Task: estimate the r2SCAN+SOC result for PtHg2Zn3 (P4/mmm).
Answer: density of states within about 0.2 eV of the Fermi level 0.281 states/eV per atom

Q: What does SCAN give for ZrPdNiSi2 (I-4m2)?
A: The density of states within about 0.2 eV of the Fermi level is 0.567 states/eV per atom.

Q: What does PBEsol give for CaLaPd (I4mm)?
A: The density of states within about 0.2 eV of the Fermi level is 1.193 states/eV per atom, the mean Fermi velocity is 2.754 10⁵ m/s, the shear modulus (Hill average) is 16.11 GPa, the Young's modulus (Hill average) is 41.86 GPa, the elastic constant C11 is 70.84 GPa and the elastic constant C12 is 24.02 GPa.

Q: What does PBEsol give for YCrSi (P4/nmm) (remark: not the ground state; doubtful)?
A: The density of states within about 0.2 eV of the Fermi level is 1.179 states/eV per atom.

Task: estimate the HSE06 result for Ag2La3In (P4/mmm) (remark: doubtful: the average over energy may be far from the value at the Fermi level itself, and can even change the other way).
Answer: density of states within about 0.2 eV of the Fermi level 0.877 states/eV per atom

Q: What does r2SCAN give for Sn7Si (R3m)?
A: The density of states within about 0.2 eV of the Fermi level is 0.044 states/eV per atom.

Q: What does PBEsol give for HfCr2 (Fd-3m)?
A: The density of states within about 0.2 eV of the Fermi level is 0.572 states/eV per atom.

Task: estimate the LDA result for Hf3CN2 (I4/mmm).
Answer: density of states within about 0.2 eV of the Fermi level 0.236 states/eV per atom

Task: estimate the r2SCAN result for LaCd2HgSi (I4mm).
Answer: density of states within about 0.2 eV of the Fermi level 0.258 states/eV per atom

Task: estimate the vdW-DF-cx result for Cu2Si (Immm).
Answer: density of states within about 0.2 eV of the Fermi level 0.264 states/eV per atom, mean Fermi velocity 8.799 10⁵ m/s and energy relative to the P-62m structure -1.85 meV/atom

Task: estimate the r2SCAN+D3(BJ) result for Au2ZnSiO4 (I-4).
Answer: density of states within about 0.2 eV of the Fermi level 0.402 states/eV per atom

Task: estimate the WC result for Mo3N (P-6m2).
Answer: density of states within about 0.2 eV of the Fermi level 1.171 states/eV per atom and mean Fermi velocity 2.820 10⁵ m/s